Sc2NiSi (P21/m)
functional: r2SCAN+rVV10
K_0: 102 GPa

ScFe2Si2 (Pbcm)
functional: DFT-r2SCAN
K_0: 147 GPa